{"compound": "cobalt nickel selenide CoNi₂Se₄", "space_group": "C2/m, monoclinic", "system": "(010) face, 7.2 Å film", "method": "r²SCAN", "surface energy γ [J/m2]": 0.54}
{"compound": "Hf₂N₂Se", "space_group": "P6₃/mmc, hexagonal", "system": "(112̄0) face, 3.6 Å film", "method": "HISS", "theoretical energy gap [eV]": 2.63}
{"compound": "ordered W₀.₅Mo₀.₅SSe₀.₅Te₀.₅", "space_group": "P3m1, trigonal", "system": "neutral vacant Te site (site 2 of 2), 36-atom cell", "method": "r²SCAN", "theoretical electronic gap between occupied and empty levels [eV]": 0.000}
{"compound": "Y₃Fe₂B₂N₃", "space_group": "I4/mmm, tetragonal", "system": "(100) face, 6.8 Å film", "method": "PBEsol", "surface energy γ [J/m2]": 2.42}
{"compound": "La-Ni-Ag-Zn compound La₂NiAgZn", "space_group": "P2₁/m, monoclinic", "system": "(001) face, 13.8 Å film", "method": "PBEsol", "theoretical energy gap [eV]": 0.00}
{"compound": "scandium hafnium nitride Sc₂HfN₃", "space_group": "P3̄m1, trigonal", "system": "neutral C interstitial, 24-atom cell", "method": "HISS", "density of electronic states g(E) within roughly 0.4 eV on either side of the Fermi level [states/eV per atom]": 0.129}
{"compound": "Hf₅CN₄", "space_group": "C2/m, monoclinic", "method": "PBEsol", "density of electronic states g(E) within roughly 0.2 eV on either side of the Fermi level [states/eV per atom]": 0.277, "Hill shear modulus [GPa]": 176.5, "polycrystalline Young's modulus (Hill) [GPa]": 436.3, "ν (Hill average)": 0.236, "aggregate compressional wave velocity V_P [km s⁻¹]": 6.090, "polycrystalline transverse sound velocity [km s⁻¹]": 3.580}
{"compound": "Pt-Cu-Zn compound Pt₂Cu₅Zn", "space_group": "Pbam, orthorhombic", "system": "substitutional Ga on the Cu site (site 3 of 3), 1 in 20", "method": "HLE17", "density of electronic states g(E) within roughly 0.4 eV on either side of the Fermi level [states/eV per atom]": 0.218}
{"compound": "ordered Y₃Sc₀.₅Ga₀.₅N₄", "space_group": "R3̄m, rhombohedral", "system": "neutral H interstitial, 48-atom cell", "method": "HSE06", "theoretical widest gap in the density of states around E_F [eV]": 1.254, "theoretical electronic gap between occupied and empty levels [eV]": 0.000}
{"compound": "ordered Sc₀.₂₅In₀.₅Al₀.₂₅N", "space_group": "Amm2, orthorhombic", "method": "HISS", "theoretical widest gap in the density of states around E_F [eV]": 3.014, "theoretical electronic gap between occupied and empty levels [eV]": 3.014}
{"compound": "silver copper indium sulfide Ag₂CuInS₄", "space_group": "I4̄, tetragonal", "system": "neutral vacant Ag site (site 2 of 2), 32-atom cell, from the pure elements", "method": "PBEsol", "E_form [eV]": 1.48}
{"compound": "CdZn3Te4", "space_group": "R3m", "method": "HSE06", "theoretical direct gap E_g,dir [eV]": 1.780}
{"compound": "Ta-W-Mo compound TaW₅Mo", "space_group": "Fmm2, orthorhombic", "method": "PBEsol", "remark": "without LO-TO splitting", "top zone-centre optical mode [1/cm]": 243}
{"compound": "lanthanum palladium germanide La₂Pd₂Ge", "space_group": "P4/mbm, tetragonal", "system": "(100) face, 11.3 Å film", "method": "r2SCAN+D3(BJ)-ATM", "work function φ [eV]": 2.66}
{"compound": "LaCoNi", "space_group": "P-6m2", "system": "neutral N interstitial, 24-atom cell", "method": "HSE06", "remark": "doubtful: the average over energy may be far from the value at the Fermi level itself, and can even change the other way", "density of electronic states g(E) within roughly 0.4 eV on either side of the Fermi level [states/eV per atom]": 0.434}
{"compound": "hafnium molybdenum silicide HfMoSi", "space_group": "P6̄2m, hexagonal", "method": "HSE06", "density of electronic states g(E) within roughly 0.2 eV on either side of the Fermi level [states/eV per atom]": 0.769}
{"compound": "magnesium tin selenide Mg₃SnSe₄", "space_group": "I4̄2m, tetragonal", "system": "(100) face, 12.3 Å film", "method": "HSEsol", "theoretical direct gap E_g,dir [eV]": 0.905}
{"compound": "Y-Rh-Zn compound YRh₂Zn₂", "space_group": "P4/mbm, tetragonal", "system": "(100) face, 14.4 Å film", "method": "PBEsol", "surface energy γ [J/m2]": 1.93}
{"compound": "Pt-Au-Ag compound Pt₂AuAg₃", "space_group": "P3̄m1, trigonal", "method": "PBEsol", "compression modulus [GPa]": 181}
{"compound": "Mg-Hf-In compound Mg₂HfIn", "space_group": "P4/mmm, tetragonal", "method": "PBEsol", "density of electronic states g(E) within roughly 0.4 eV on either side of the Fermi level [states/eV per atom]": 0.448}
{"compound": "tantalum phosphide TaP", "space_group": "I4₁md, tetragonal", "method": "BEEF-vdW", "theoretical electronic gap between occupied and empty levels [eV]": 0.000}
{"compound": "cobalt nickel arsenide CoNiAs", "space_group": "P6̄2m, hexagonal", "system": "(101̄0) face, 5.2 Å film", "method": "PBEsol", "surface energy γ [J/m2]": 1.65}
{"compound": "barium oxide BaO₄", "space_group": "C2/c, monoclinic", "system": "(100) face, 4.9 Å film", "method": "HSE12s", "theoretical energy gap [eV]": 0.83}
{"compound": "Rh-Pd compound RhPd₅", "space_group": "P4/mmm, tetragonal", "system": "(101) face, 8.0 Å film", "method": "PBEsol", "work function φ [eV]": 5.00}
{"compound": "Ti-Cu-Al compound TiCuAl₂", "space_group": "R3̄m, rhombohedral", "method": "SG4", "density of electronic states g(E) within roughly 0.4 eV on either side of the Fermi level [states/eV per atom]": 0.752}
{"compound": "Sr-Ag-Zn compound Sr₅AgZn₄", "space_group": "P4/mmm, tetragonal", "system": "(101) face, 11.2 Å film", "method": "PBEsol", "surface energy γ [J/m2]": 0.75}
{"compound": "In₂AlBSb₄", "space_group": "Cm, monoclinic", "system": "(010) face, 4.3 Å film", "method": "PBEsol", "IP [eV]": 5.02}
{"compound": "CoGa2", "space_group": "Fddd", "system": "(010) surface, 6.5 Å film", "method": "AM05", "remark": "doubtful: it includes the strain energy of another functional's geometry", "surface energy γ [J/m2]": 1.58}
{"compound": "MgPb3S2Se2", "space_group": "R-3m", "method": "PBEsol", "remark": "doubtful: the gap is so narrow that the bands may be crossed or inverted", "theoretical energy gap [eV]": 0.10}
{"compound": "cadmium mercury telluride Cd₂Hg₅Te₇", "space_group": "I4̄m2, tetragonal", "system": "neutral vacant Cd site, 28-atom cell", "method": "r²SCAN", "remark": "doubtful", "net spin magnetization integrated over the cell [μB]": 0.005}
{"compound": "zirconium boride Zr₃B₄", "space_group": "Immm, orthorhombic", "system": "(100) face, 8.0 Å film", "method": "SevenNet-0 (machine-learned potential)", "surface energy γ [J/m2]": 2.68}
{"compound": "Ba3CaRu4O12", "space_group": "Amm2", "method": "HSE06", "remark": "doubtful", "magnetic moment [Bohr magnetons per atom]": 0.40}